Computed values

Crystal & Space group & Theory & Result \\
\hline
tetragonal Mg$_3$PdAg$_2$ & P4/mmm, no. 123 & r2SCAN & ħω_p (intraband, unscreened) 7.89 eV; lowest unscreened intraband plasma energy over electric-field directions 7.30 eV; energy of the lowest plasmon mode 7.87 eV; plasmonic quality factor −ε$_1$/ε$_2$ at 633 nm 1.5; solar absorptance of an opaque sample 17 %; luminous transmittance of a 10 nm thick film 36 % \\
orthorhombic Y$_2$Zn$_2$Al & Immm, no. 71 & r2SCAN & ħω_p (intraband, unscreened) 4.06 eV; lowest unscreened intraband plasma energy over electric-field directions 2.87 eV; energy of the lowest plasmon mode 13.22 eV; plasmonic quality factor −ε$_1$/ε$_2$ at 633 nm 0.51; solar absorptance of an opaque sample 39 %; luminous transmittance of a 10 nm thick film 34 % \\
cubic LuPb$_3$ & Pm$\bar{3}$m, no. 221 & r2SCAN & ħω_p (intraband, unscreened) 7.09 eV; energy of the lowest plasmon mode 13.29 eV; plasmonic quality factor −ε$_1$/ε$_2$ at 633 nm 0.85; solar absorptance of an opaque sample 25 %; luminous transmittance of a 10 nm thick film 19 %; mean interband ε″ (800–2500 nm) 46 \\
orthorhombic Ba$_2$IrPdIn$_4$ & Amm2, no. 38 & r2SCAN & ħω_p (intraband, unscreened) 3.50 eV; lowest unscreened intraband plasma energy over electric-field directions 3.23 eV; energy of the lowest plasmon mode 10.85 eV; plasmonic quality factor −ε$_1$/ε$_2$ at 633 nm 0.25; solar absorptance of an opaque sample 43 %; luminous transmittance of a 10 nm thick film 34 % \\
tetragonal MgZnSn$_2$ & P4/mmm, no. 123 & r2SCAN & ħω_p (intraband, unscreened) 9.87 eV; lowest unscreened intraband plasma energy over electric-field directions 8.81 eV; energy of the lowest plasmon mode 13.03 eV; plasmonic quality factor −ε$_1$/ε$_2$ at 633 nm 1.7; solar absorptance of an opaque sample 14 %; luminous transmittance of a 10 nm thick film 16 % \\
ScNb2Ge2 & P4/mbm & r2SCAN & ħω_p (intraband, unscreened) 3.18 eV; lowest unscreened intraband plasma energy over electric-field directions 1.65 eV; energy of the lowest plasmon mode 18.55 eV; solar absorptance of an opaque sample 46 %; luminous transmittance of a 10 nm thick film 21 %; spectral extent of optical hyperbolicity 0.27 eV \\
orthorhombic Fe$_6$CoIr & Cmmm, no. 65 & r2SCAN & ħω_p (intraband, unscreened) 4.96 eV; lowest unscreened intraband plasma energy over electric-field directions 4.76 eV; energy of the lowest plasmon mode 15.72 eV; plasmonic quality factor −ε$_1$/ε$_2$ at 633 nm 0.06; solar absorptance of an opaque sample 39 %; luminous transmittance of a 10 nm thick film 22 % \\
cubic V$_2$MnCo$_3$Ga$_2$ & Pn$\bar{3}$m, no. 224 & r2SCAN & ħω_p (intraband, unscreened) 2.05 eV; energy of the lowest plasmon mode 16.88 eV; solar absorptance of an opaque sample 45 %; luminous transmittance of a 10 nm thick film 11 %; mean interband ε″ (800–2500 nm) 29 \\
orthorhombic RuAl$_6$ & Cmcm, no. 63 & r2SCAN & ħω_p (intraband, unscreened) 3.36 eV; lowest unscreened intraband plasma energy over electric-field directions 1.94 eV; energy of the lowest plasmon mode 18.29 eV; solar absorptance of an opaque sample 39 %; luminous transmittance of a 10 nm thick film 12 %; spectral extent of optical hyperbolicity 0.00 eV \\
Heusler Fe$_2$VSn & - & r2SCAN & ħω_p (intraband, unscreened) 3.55 eV; energy of the lowest plasmon mode 19.34 eV; solar absorptance of an opaque sample 43 %; luminous transmittance of a 10 nm thick film 18 %; mean interband ε″ (800–2500 nm) 31 \\
tetragonal Hf$_2$Rh$_5$AlB$_2$ & P4/mbm, no. 127 & r2SCAN & ħω_p (intraband, unscreened) 4.04 eV; lowest unscreened intraband plasma energy over electric-field directions 1.96 eV; energy of the lowest plasmon mode 14.82 eV; solar absorptance of an opaque sample 47 %; luminous transmittance of a 10 nm thick film 26 %; spectral extent of optical hyperbolicity 0.00 eV \\
monoclinic TaPd$_3$Au$_4$ & C2/m, no. 12 & r2SCAN & ħω_p (intraband, unscreened) 3.79 eV; lowest unscreened intraband plasma energy over electric-field directions 3.17 eV; solar absorptance of an opaque sample 39 %; luminous transmittance of a 10 nm thick film 14 %; spectral extent of optical hyperbolicity 0.00 eV; mean interband ε″ (800–2500 nm) 41 \\
NiAuZn & I4mm & r2SCAN & ħω_p (intraband, unscreened) 6.40 eV; lowest unscreened intraband plasma energy over electric-field directions 6.08 eV; plasmonic quality factor −ε$_1$/ε$_2$ at 633 nm 0.53; solar absorptance of an opaque sample 33 %; luminous transmittance of a 10 nm thick film 33 %; spectral extent of optical hyperbolicity 0.00 eV \\
tetragonal Mg$_2$PdSn & P4/mmm, no. 123 & r2SCAN & ħω_p (intraband, unscreened) 7.58 eV; lowest unscreened intraband plasma energy over electric-field directions 6.55 eV; energy of the lowest plasmon mode 12.23 eV; plasmonic quality factor −ε$_1$/ε$_2$ at 633 nm 2.4; solar absorptance of an opaque sample 20 %; luminous transmittance of a 10 nm thick film 33 % \\
Ni2IrGa3 & P4/mmm & r2SCAN & ħω_p (intraband, unscreened) 5.65 eV; lowest unscreened intraband plasma energy over electric-field directions 5.09 eV; energy of the lowest plasmon mode 19.78 eV; plasmonic quality factor −ε$_1$/ε$_2$ at 633 nm 0.14; solar absorptance of an opaque sample 43 %; luminous transmittance of a 10 nm thick film 34 % \\
BaRh2Si2 & Fddd & r2SCAN & ħω_p (intraband, unscreened) 3.63 eV; lowest unscreened intraband plasma energy over electric-field directions 2.37 eV; energy of the lowest plasmon mode 12.19 eV; solar absorptance of an opaque sample 48 %; luminous transmittance of a 10 nm thick film 43 %; spectral extent of optical hyperbolicity 0.00 eV \\
monoclinic La$_2$Pd$_2$In$_3$ & C2/m, no. 12 & r2SCAN & ħω_p (intraband, unscreened) 3.55 eV; lowest unscreened intraband plasma energy over electric-field directions 3.28 eV; energy of the lowest plasmon mode 11.63 eV; plasmonic quality factor −ε$_1$/ε$_2$ at 633 nm 0.36; solar absorptance of an opaque sample 40 %; luminous transmittance of a 10 nm thick film 28 % \\
hexagonal Sc$_6$ZnP$_2$ & P$\bar{6}$2m, no. 189 & r2SCAN & ħω_p (intraband, unscreened) 1.99 eV; lowest unscreened intraband plasma energy over electric-field directions 1.64 eV; energy of the lowest plasmon mode 15.59 eV; plasmonic quality factor −ε$_1$/ε$_2$ at 633 nm 0.12; solar absorptance of an opaque sample 52 %; luminous transmittance of a 10 nm thick film 37 % \\
tetragonal MgCoZn$_2$ & I4/mmm, no. 139 & r2SCAN & ħω_p (intraband, unscreened) 4.90 eV; lowest unscreened intraband plasma energy over electric-field directions 3.74 eV; energy of the lowest plasmon mode 13.89 eV; solar absorptance of an opaque sample 42 %; luminous transmittance of a 10 nm thick film 15 %; spectral extent of optical hyperbolicity 0.00 eV \\
CaY5Se6 & C2/m & r2SCAN & ħω_p (intraband, unscreened) 4.49 eV; lowest unscreened intraband plasma energy over electric-field directions 4.07 eV; energy of the lowest plasmon mode 2.48 eV; width of the transparent window on the high-energy side of the plasmon 0.00 eV; plasmonic quality factor −ε$_1$/ε$_2$ at 633 nm 2.4; solar absorptance of an opaque sample 34 % \\
Ir2AuZn8 & Cmmm & r2SCAN & ħω_p (intraband, unscreened) 4.92 eV; lowest unscreened intraband plasma energy over electric-field directions 4.28 eV; energy of the lowest plasmon mode 14.54 eV; plasmonic quality factor −ε$_1$/ε$_2$ at 633 nm 0.46; solar absorptance of an opaque sample 36 %; luminous transmittance of a 10 nm thick film 30 % \\
monoclinic Ca$_2$Au$_2$InAl$_3$ & Cm, no. 8 & r2SCAN & ħω_p (intraband, unscreened) 4.48 eV; lowest unscreened intraband plasma energy over electric-field directions 3.93 eV; energy of the lowest plasmon mode 12.78 eV; solar absorptance of an opaque sample 42 %; luminous transmittance of a 10 nm thick film 21 %; spectral extent of optical hyperbolicity 0.00 eV \\
cubic TaCo$_4$Zn & F$\bar{4}$3m, no. 216 & r2SCAN & ħω_p (intraband, unscreened) 3.37 eV; energy of the lowest plasmon mode 16.34 eV; plasmonic quality factor −ε$_1$/ε$_2$ at 633 nm 0.14; solar absorptance of an opaque sample 38 %; luminous transmittance of a 10 nm thick film 20 %; mean interband ε″ (800–2500 nm) 54 \\
tetragonal Sr$_2$Au$_3$Zn$_5$ & P$\bar{4}$m2, no. 115 & r2SCAN & ħω_p (intraband, unscreened) 5.15 eV; lowest unscreened intraband plasma energy over electric-field directions 3.56 eV; energy of the lowest plasmon mode 9.22 eV; plasmonic quality factor −ε$_1$/ε$_2$ at 633 nm 0.81; solar absorptance of an opaque sample 28 %; luminous transmittance of a 10 nm thick film 31 % \\
tetragonal Pd$_2$AuBi$_2$ & P4/mbm, no. 127 & r2SCAN & ħω_p (intraband, unscreened) 4.55 eV; lowest unscreened intraband plasma energy over electric-field directions 4.19 eV; energy of the lowest plasmon mode 10.41 eV; plasmonic quality factor −ε$_1$/ε$_2$ at 633 nm 0.17; solar absorptance of an opaque sample 36 %; luminous transmittance of a 10 nm thick film 20 % \\
Ba2PtAu6Zn & C2/m & r2SCAN & ħω_p (intraband, unscreened) 3.60 eV; lowest unscreened intraband plasma energy over electric-field directions 2.84 eV; plasmonic quality factor −ε$_1$/ε$_2$ at 633 nm 0.04; solar absorptance of an opaque sample 46 %; luminous transmittance of a 10 nm thick film 34 %; spectral extent of optical hyperbolicity 0.00 eV \\
YMg3Rh & P21/m & r2SCAN & ħω_p (intraband, unscreened) 3.77 eV; lowest unscreened intraband plasma energy over electric-field directions 3.42 eV; energy of the lowest plasmon mode 11.54 eV; plasmonic quality factor −ε$_1$/ε$_2$ at 633 nm 0.56; solar absorptance of an opaque sample 33 %; luminous transmittance of a 10 nm thick film 31 % \\
tetragonal Y$_3$ZrCu$_4$ & P4/mmm, no. 123 & r2SCAN & ħω_p (intraband, unscreened) 4.01 eV; lowest unscreened intraband plasma energy over electric-field directions 2.68 eV; energy of the lowest plasmon mode 12.42 eV; plasmonic quality factor −ε$_1$/ε$_2$ at 633 nm 0.28; solar absorptance of an opaque sample 41 %; luminous transmittance of a 10 nm thick film 43 % \\
tetragonal Ti$_4$Co$_5$Al & P4/mmm, no. 123 & r2SCAN & ħω_p (intraband, unscreened) 3.83 eV; lowest unscreened intraband plasma energy over electric-field directions 3.21 eV; energy of the lowest plasmon mode 16.37 eV; solar absorptance of an opaque sample 49 %; luminous transmittance of a 10 nm thick film 19 %; spectral extent of optical hyperbolicity 0.00 eV \\
tetragonal VCr$_2$PtN & P4/mmm, no. 123 & r2SCAN & ħω_p (intraband, unscreened) 4.18 eV; energy of the lowest plasmon mode 11.84 eV; solar absorptance of an opaque sample 42 %; luminous transmittance of a 10 nm thick film 19 %; spectral extent of optical hyperbolicity 0.00 eV; mean interband ε″ (800–2500 nm) 31 \\
MgHf4N5 & I4/m & r2SCAN & ħω_p (intraband, unscreened) 6.25 eV; lowest unscreened intraband plasma energy over electric-field directions 5.31 eV; energy of the lowest plasmon mode 3.04 eV; width of the transparent window on the high-energy side of the plasmon 0.80 eV; plasmonic quality factor −ε$_1$/ε$_2$ at 633 nm 1.9; solar absorptance of an opaque sample 30 % \\
orthorhombic LaMgGa$_6$ & Pmm2, no. 25 & r2SCAN & ħω_p (intraband, unscreened) 4.94 eV; lowest unscreened intraband plasma energy over electric-field directions 4.77 eV; energy of the lowest plasmon mode 13.26 eV; plasmonic quality factor −ε$_1$/ε$_2$ at 633 nm 0.63; solar absorptance of an opaque sample 25 %; luminous transmittance of a 10 nm thick film 14 % \\